DFT results

hexagonal CaGaAsO in #186; r²SCAN+D3(BJ) (remark: doubtful); electron effective mass 0.29 m₀
rhombohedral VTe$_2$H in #160, 2D sheet, 1L; DFT (LDA); electron effective mass 0.60 m₀
triclinic Lu$_6$In$_2$S$_{11}$O in #1; DFT (PBEsol); electron effective mass 0.94 m₀
GaAl4As4Sb in I-4m2; SCAN+rVV10; electron effective mass 0.14 m₀
monoclinic Cd$_2$TaNbO$_7$ in #8; mBJ; electron effective mass 2.36 m₀
tetragonal NaCuAgPS$_4$ in #82; BEEF-vdW; electron effective mass 0.26 m₀
rhombohedral hafnium disulphide in #166, 2D sheet, 3 monolayers; MGGAC; electron effective mass 0.48 m₀
tetragonal AgTaN$_2$ in #122; HSE12s; electron effective mass 0.45 m₀